formula  space group  functional  result
TiCoGa4Al  P4/mmm  r²SCAN  magnetization M 0.00 Bohr magnetons per atom
9M-barium iridate  -  r²SCAN  elongation of the crystal's equilibrium form 1.33; flatness of the equilibrium crystal habit 1.01; fractional area of the dominant set of symmetry-equivalent faces on the Wulff polyhedron 34 %; average surface energy γ_avg of the Wulff particle 0.85 J m⁻²; 5 nm particle formation energy -1.714 eV atom⁻¹; sphericity of the equilibrium crystal shape 0.89